DFT results

| formula | space group | case | theory | remark | result |
|---|---|---|---|---|---|
| cubic carbon | #227 | substitutional vanadium dopant, lowest-energy structure taken separately for each charge | DD-r²SCAN | - | charge-state transition level (+1/0) referenced to the VBM 1.42 eV; ∂(ε(+1/0) − E_VBM)/∂P 8 meV/GPa; pressure coefficient of E_C − ε(+1/0) -3 meV/GPa |
| ZnInGaO4 | R3m | Sc on Zn's site, ordered model, charge +1 | HSE06 | - | d(Sc–O) for the 3 closest O atoms 2.00 Å; radial force constant k_r between Sc and each of its 3 nearest O neighbours 9.3 eV/Å²; Sc–O distance (4th nearest O atom) 2.02 Å; k_stretch(Sc–O) for the 4th nearest O 7.5 eV/Å²; Sc–O distance (5th nearest O atom) 2.32 Å; k_stretch(Sc–O) for the 5th nearest O 0.2 eV/Å² |
| amorphous mixed oxide of indium, gallium and zinc in the atomic proportions 1:4:1 | - | O atom (bonded to 2 In, 1 Ga and 1 Zn at 2.07 to 2.25 Å), quenched structure 1, no defects | LAK on r²SCAN geometries | such values missed their lab check; a learned potential made the glass | NQCC C_Q for ¹⁷O -1.48 MHz |
| SiBr₃⁻ + H dissociation channel of isolated SiHBr₃⁻ | - | - | ωB97M-V//ωB97X-D3(BJ) | not checked against measurements | reaction energy for dissociation at 0 K 1.46 eV |
| borophosphosilicate glass (BPSG) with 3 B and 2 P atoms per 14 Si atoms (Si₂₈B₆P₄O₇₅ cell) | - | one HF molecule, at one supercell's bottleneck, ringed by 6 Si, 1 B and 7 O atoms and centred 1.99 Å from the nearest atom of the empty host, with a closest H–O contact of 1.60 Å | r²SCAN on r²SCAN+rVV10 geometries | not checked against measurements; the glass is a bond-switching model; for the intact gas, which may also react with the glass | permeation energy barrier ΔE_perm (top of the easiest pathway through the glass, with the free gas as zero) 0.39 eV; percolation barrier for diffusion through the glass, measured from the deepest site 0.79 eV |
| amorphous In-Ga-Zn oxide (In:Ga:Zn = 1:2:1) | - | Zn atom (bonded to 4 O at 1.93 to 2.01 Å), defect-free, quenched sample 1 | LAK on r²SCAN geometries | such values missed their lab check; a learned potential made the glass | electric quadrupole interaction constant C_Q(⁶⁷Zn) -15.1 MHz |
| the gas-phase dissociative ionization e⁻ + RuCl3(OH) → RuCl3⁺ + OH + 2 e⁻ | - | - | PBE0-D3(BJ)//ωB97X-D3(BJ) | not checked against measurements | thermochemical reaction threshold ΔE(0 K) 11.99 eV |
| rock-salt MgO supercell with 2 of its 16 Mg atoms replaced by Be | - | lowest arrangement found, stress-free, space group Cc | PBEsol | not checked against measurements | calculated E_gap 4.40 eV |
| gaseous MoCp2Br | - | name: bromobis(cyclopentadienyl)molybdenum | ωB97X-D3(BJ) | - | E_ZPE 4.696 eV |
| gas-phase reaction TaF4(OiPr) → TaF3(OiPr) + F | - | - | a collision-limit estimate on r²SCAN-D4//PBE0-D3(BJ) | not checked against measurements | log10(k∞,max/s⁻¹) at 200 °C -47.7; log10(k∞,max/s⁻¹) at 300 °C -36.3; log10(k∞,max/s⁻¹) at 400 °C -28.4 |
| C54 TiSi2(001) with a flat, clean surface | - | 157 Å² surface cell, with a the shortest axis and c the longest | r²SCAN + Boltzmann transport | this method missed its lab check on pure metals; the bare face reconstructs in this cell | 1 − p, with p the Fuchs specularity parameter (0 for specular reflection) 0.263; (ρ_film − ρ_0)·t/2 for a thick film with two identical surfaces, averaged over current directions 4.32 μΩ cm nm; (ρ − ρ_bulk)·d per surface of a thick film, current parallel to [100] 2.44 μΩ cm nm; (ρ − ρ_bulk)·d per surface of a thick film, current parallel to [010] 6.22 μΩ cm nm; diffuse scattering fraction 1 - p before relaxation (0 for specular scattering) 0.091; Δρ·d per surface, thick-film limit, p = 0 16.43 μΩ cm nm |
| methylated amorphous SiO2 (a model of SiOCH), with 2.8 Si-CH3 and 1.4 OH per nm², carrying the product of O-H* + Ru(EtCp)(dmpd) → O-Ru(EtCp)* + Hdmpd | - | H2 adsorbed, surface cell area 1.45 nm² | transition-state theory on optB88-vdW//r²SCAN+rVV10 | not checked against measurements; one patch of a glass that a learned potential made; the precursor's own reaction is doubtful; the slab may have a lower form | molecular desorption activation energy from the local Arrhenius slope at 250 °C 0.28 eV; log10 k_des (k_des in s⁻¹) for desorption of the intact molecule at 150 °C 12.0; log10 k_des (k_des in s⁻¹) for desorption of the intact molecule at 250 °C 12.6; log10 k_des (k_des in s⁻¹) for desorption of the intact molecule at 350 °C 13.1 |
| amorphous In-Ga-Zn oxide (In:Ga:Zn = 3:2:1) | - | Ga atom (bonded to 4 O; 3.75 Å from the defect) at an O vacancy holding one H (charge -1; as H on metal; the missing O was bonded to 2 In and 1 Zn; nearest metals In at 2.0 Å, Zn at 2.3 Å, In at 2.5 Å, Ga at 2.8 Å and Ga at 3.4 Å) | r²SCAN | not checked against measurements; a learned potential made the glass; it may ionize in a larger cell; metals trap two of the electrons, and in HSE06 such forms are almost never as stable as charge +1; without the cell's charged background, about 0.2 eV higher per unit of positive charge; with the core hole its sign may differ | Ga 1s binding energy shift without final-state effects, relative to the Ga average in the defect-free film 0.09 eV; initial-state chemical shift of the Ga 1s XPS binding energy from the same atom's defect-free value 0.11 eV |
| the reaction CO2* → CO* + O* on Rh(111) precovered with 6.0 O per nm² | - | 1.01 nm² cell | harmonic transition-state theory on RPBE//rev-vdW-DF2 | the barrier may be too high, as the path starts above the reactants' lowest state; the reactant is unbound in this method, so this means little | log10 of the forward rate constant in s⁻¹ at 200 °C -7.1; log10 of the forward rate constant in s⁻¹ at 300 °C -3.9; log10 of the forward rate constant in s⁻¹ at 400 °C -1.7 |
| amorphous SiCN:H with a hydrogen content of 39 at.% (simulation cell Si₃₆N₂₂C₂₈H₅₄) | - | reaction Si-CH3 + NH3 → Si-NH2 + CH4 of one molecule with one Si-CH3 bond, single typical site: bond length 1.87 Å, Si under attack with 2 N and 2 C neighbors, departing C with 3 H and 1 Si neighbors and angles to the bond of 107°, 111° and 115° | transition-state theory on r²SCAN+rVV10 | not checked against measurements; the glass is a bond-switching model; other bonds change too; includes the molecule's move from another atom, where it may react more easily; no tunnelling or back reaction | log10 of the pre-exponential factor in s⁻¹ at 25 °C, including the zero-point contribution 16.5; log₁₀ of the elementary-step rate constant in s⁻¹ once the molecule has reached the bond, at 400 °C 4.7; log10 of the pre-exponential factor in s⁻¹ at 400 °C, including the zero-point contribution 15.0; log₁₀ of the elementary-step rate constant in s⁻¹ once the molecule has reached the bond, at 900 °C 8.7; log10 of the pre-exponential factor in s⁻¹ at 900 °C, including the zero-point contribution 14.6 |
| isolated neutral Ne–W diatomic system | - | lowest-energy electronic solution found | scalar-relativistic r²SCAN | - | highest occupied molecular orbital (HOMO) energy at r = 0.6 Å -3.55 eV; highest occupied molecular orbital (HOMO) energy at r = 0.7 Å -4.16 eV; highest occupied molecular orbital (HOMO) energy at r = 0.8 Å -4.49 eV; highest occupied molecular orbital (HOMO) energy at r = 0.9 Å -4.50 eV; highest occupied molecular orbital (HOMO) energy at r = 1 Å -3.79 eV; highest occupied molecular orbital (HOMO) energy at r = 1.1 Å -3.39 eV |
| junction of two bcc Mo(110) electrodes separated by Cl at 7.1 atoms per nm² | - | stack given from the bottom upwards, close-packed rows aligned | r²SCAN + Landauer transport | this method missed its lab check on sharp joins of pure metals; an idealized interface | RA 1.20 fΩ m²; mean electron reflection probability 58.1 %; area-normalised Landauer conductance, G/A 0.4845 ×10¹⁵ S/m² |
| zinc-blende-type ZnO alloyed with Sr at a cation fraction of 16.7% | - | cell and ions relaxed to zero stress, single Zn₄₀Sr₈O₄₈ SQS cell | r²SCAN | not checked against measurements | energy referenced to the wurtzite polymorph 31.0 meV per formula unit |
| substitutional defect Ga_Se in an unsupported 2H-WSe₂ sheet one monolayer thick | - | - | r²SCAN+rVV10 + SOC | such values missed their lab check | charge-state transition level (−1/−2) referenced to the VBM 2.07 eV; charge-state transition level (−1/−2) under the CBM -0.65 eV; Fermi-level position of the -1/-2 charge-state transition, with the vacuum level as zero -3.02 eV |
| one added water molecule (whole or as two hydroxyls) in amorphous In-Ga-Zn oxide (In:Ga:Zn = 4:1:1) | - | charge 0, as two hydroxyls, with O bonded to Ga at 2.04 Å, In at 2.34 Å, In at 2.38 Å, and O bonded to In at 2.21 Å, In at 2.24 Å, In at 2.28 Å | r²SCAN | a learned potential made the glass | wavenumber of the highest harmonic normal mode of the defect in a frozen host 3647 cm-1; average Bader charge of those O atoms -1.29 e |
| clean (110)-oriented RuAl surface | - | surface Al atom (bonded to 6 Ru and 3 Al, and to Ta of the adsorbate; 0.1 Å below the adsorbate-free surface's top heavy atom) beside reacted Ta(NMe2)5 (split into C8H24N4Ta (on Al and Ru), C2H5N (on Al and Ru) and H (on Ru)), 1.00 nm⁻² coverage | r²SCAN+rVV10 | other products may be lower | minimum bond distance r_min(Al–Ru) 2.50 Å; maximum Al–Ru bond length 2.62 Å; d_min(Al–Al) 2.84 Å; length of the longest aluminum–aluminum bond 2.94 Å; Al–Ta(ads) bond length 3.09 Å |
| gas-phase reaction SeF2 → SeF + F | - | - | a collision-limit estimate on CCSD(T)//PBE0-D3(BJ) | not checked against measurements | log10(k∞,max/s⁻¹) at 200 °C -21.2; log10(k∞,max/s⁻¹) at 300 °C -14.7; log10(k∞,max/s⁻¹) at 400 °C -10.1 |
| ZB gallium monoarsenide | - | Re at the Ga position, 1e20 neutral defects per cm³ at 300 K, in the relaxation time approximation | r²SCAN + T-matrix and Boltzmann transport | this method missed its lab check | ν at 50% cumulative κ_L 1.6 THz; phonon mean free path Λ corresponding to a normalized cumulative thermal conductivity of 50% 140 nm |
| silicon–carbon bond cleavage by HF under aqueous conditions for SiC or SiCO modeled as the cluster Si(OH)₃-CH₂SiH₃ | - | dissociative reaction path, 1 M etchant, 3 added explicit waters | ωB97M-V/C-PCM//B3LYP-D4 | this method missed its lab check; no saddle was found, so a constrained structure stands in for it | ΔG(separated reactants → TS3, 25 °C) for Si–F formation coupled with 3 H transfers 144.7 kJ/mol |
| cleavage by aqueous HF₂⁻ of the Si–N bond in the hydrogen-rich nitride or polysilazane cluster model SiH₃-NHSiH₃ | - | explicit solvation by 3 further H2O, 1 mol dm⁻³ etchant, by an associative mechanism | ωB97M-V/SMD//B3LYP-D4 | this method missed its lab check | electronic energy of the pre-reaction complex with respect to the separated reactants -27.7 kJ/mol; ΔE_elec of TS1 (Si–F formation, H transfer) vs. separated reactants -3.8 kJ/mol; electronic energy of the adduct intermediate relative to the separated reactants -72.0 kJ/mol; electronic energy change from the isolated reactants to the product complex -92.7 kJ/mol |
| hydroxylated MgO(111), with 13.1 bridging OH per nm² | - | band of the bend of OH bonded to Hf and three Mg (the higher in wavenumber of 2 such; one mode per cell) at the reacting site after the step O-H* + HfCl4 → O-HfCl3* + HCl, 0.9 nm² cell | PBEsol | not checked against measurements; the product may have lower forms; rough, from few k-points | infrared intensity per cell, sum of the two in-plane polarizations 170 km/mol |
| amorphous SiCN:H with a hydrogen content of 21 at.% (simulation cell Si₄₆N₃₂C₂₆H₂₈) | - | one HF molecule, bottleneck of one supercell, Si9C4N5 ring, centered 1.35 Å from the nearest atom of the pristine host, shortest guest–host distance 1.80 Å for H···H | transition-state theory on r²SCAN+rVV10 | not checked against measurements; the glass is a bond-switching model; may hold only below about 10^-1 Pa; for the intact gas, which may also react with the glass; uncertain by an order of magnitude or more; a real film may be far more permeable | decimal logarithm of the permeability P (mol m⁻¹ s⁻¹ Pa⁻¹) of that simulation cell in the dilute-gas limit at 25 °C -30.9 |
| amorphous Al₂O₃ film surface with an areal OH density of 7.2/nm² | - | bis(cyclopentadienyl)dihydridomolybdenum adsorbed on a full inhibitor layer of acetylacetone (enol) (bound by Hacac + OH* → C5H7O2* + H2O; 3.6 per nm²), less one molecule per cell,, surface cell area 1.11 nm² | HSE06-D3(BJ)//r²SCAN+rVV10 | not checked against measurements; one patch of a glass that a learned potential made; the slab has a lower form | E_ads of the molecule (negative = bound) -0.70 eV |
| SiH₃Cl on the bare p(2×2)-reconstructed Ge(100) surface with buckled dimers | - | molecularly adsorbed at 0.78 per nm² | r²SCAN+rVV10 | at best metastable, as a reacted form is lower in r2SCAN+rVV10 | surface distortion energy 0.02 eV; deformation energy of the adsorbate 0.02 eV; interaction energy between the distorted adsorbate and distorted surface -0.49 eV; adsorption energy contribution from nonlocal vdW correlation -0.22 eV; change in zero-point vibrational energy on adsorption 0.02 eV; highest harmonic wavenumber of the adsorbate 2274 cm-1 |
| amorphous In-Ga-Zn oxide (In:Ga:Zn = 4:2:3) | - | O atom (bonded to 2 In and 1 Ga; 3.28 Å from the defect) at an O vacancy holding one H (charge -1; as H on metal; the missing O was bonded to 3 In and 1 Zn; nearest metals In at 1.9 Å, In at 2.2 Å, In at 2.2 Å, In at 2.4 Å and Zn at 2.9 Å) | r²SCAN | such values missed their lab check; a learned potential made the glass; it may ionize in a larger cell; metals trap two of the electrons, and in HSE06 such forms are almost never as stable as charge +1 | NQCC C_Q for ¹⁷O 5.18 MHz; electric field gradient asymmetry parameter 0.21 |
| NH₂/NH-terminated amorphous Si₃N₄ (4.3 NH₂/nm², 4.3 NH/nm²) | - | reaction [CO2]H* + RuO4 → [CO2]ORuO2(OH)* at a full inhibitor layer of HCOOH (bound by HCOOH + NH2* → CHO2* + NH3; 4.3 per nm²), surface cell area 1.16 nm² | rev-vdW-DF2//r²SCAN+rVV10 | not checked against measurements; its edge-sharing tetrahedra may be unusually reactive; one patch of a glass that a learned potential made; the slab has a lower form | transition-state energy relative to the separated reactants 0.32 eV; transition-state energy relative to the adsorbed state 0.76 eV; final-state energy with products adsorbed, relative to reactants at infinite separation -1.80 eV |
| zb-GaN supercell whose cation sublattice is 8.33% beryllium and whose anion sublattice is 8.33% oxygen | - | cell and ions relaxed to zero stress, single Ga₄₄Be₄N₄₄O₄ SQS cell | LDA | not checked against measurements | a-axis lattice parameter 4.414 Å |